Simulation summary

At the r2SCAN level, rhombohedral La$_2$IrAu (R-3m, rhombohedral) shows a colour CIELAB (L*) of 74, a colour CIELAB (a*) of 11, a colour CIELAB (b*) of 12 and a colour CIELAB (C*) of 16. According to r2SCAN, Li3ZnGa (P21/m) has a volume of 14.9 Å³/atom. According to r2SCAN+rVV10, orthorhombic Ge$_3$Te$_2$Se (Pmmn, orthorhombic) has a formation energy of -0.06 eV/atom. At the r2SCAN level, YRu2Ga2C (P4/mmm) shows a field gradient Vzz (Y) of -1.79 ×10²¹ V/m², a field gradient's asymmetry (Y) of 0.00, a field gradient Vzz (Ru) of 2.91 ×10²¹ V/m², a field gradient's asymmetry (Ru) of 0.87, a quadrupole coupling size (Ru) of 32.3 MHz and a highest NQR line (Ru) of 8.75 MHz. According to r2SCAN, monoclinic Nb$_3$VMo (C2/m, monoclinic) has a log moment slope with log volume of 3.98 and a hydrostatic bulk modulus of 174 GPa. According to r2SCAN+U, cubic Fr$_2$NaUCl$_6$ (Fm-3m, cubic) has a volume of 33.5 Å³/atom. According to r2SCAN, monoclinic Ba$_2$Pd$_6$GaBi (C2/m, monoclinic) has a field gradient Vzz (Ba) of 2.95 ×10²¹ V/m², a field gradient's asymmetry (Ba) of 0.19, a quadrupole coupling size (Ba) of 16.8 MHz, a highest NQR line (Ba) of 8.46 MHz, a field gradient Vzz (Ga) of -13.4 ×10²¹ V/m² and a field gradient's asymmetry (Ga) of 0.06. At the r2SCAN level, UW4C4 (P4/m) shows a states at the Fermi level of 0.47 per eV per atom. According to r2SCAN, monoclinic LiPdF$_4$ (P2$_1$/c, monoclinic) has a largest spin moment within a sphere of 0.56 μB and a best other order less best altermagnet of -0.4 meV per magnetic atom. According to r2SCAN+rVV10, monoclinic Tl$_2$IrBr$_2$Cl$_4$ (C2/m, monoclinic) has a resistivity times mean free path along worst axis of 47.5 ×10⁻¹⁶ Ω m² and a spin polarisation of current of -100 %. According to HSE06, orthorhombic NpSn$_2$S$_4$ (Cmmm, orthorhombic) has a calculated band gap of 0.48 eV. At the r2SCAN+rVV10 level, rhombohedral Rb$_3$Ce$_3$MgS$_8$ (R-3m, rhombohedral) shows a volume of 29.1 Å³/atom. At the r2SCAN level, tetragonal Y$_5$AgIn$_4$ (P4/mmm, tetragonal) shows a formation energy of -0.56 eV/atom. According to r2SCAN+U, CrTiMoO6 (P42nm) has a site moments (Cr) of 2.41 μB, a site moments (Ti) of 0.06 μB and a site moments (Mo) of 0.63 μB. At the r2SCAN level, hexagonal Mg$_3$Pd$_2$PtIn$_3$ (P-62m, hexagonal) shows an absorption of a small sphere in water (400 to 700 nm) of 20 μm²/μm³ and an absorption of a small sphere in water (700 to 1350 nm) of 3.6 μm²/μm³. At the HSE06 level, GdOAt (P4/nmm) shows a calculated least direct gap of 3.87 eV and a calculated band gap with spin-orbit coupling of 2.85 eV.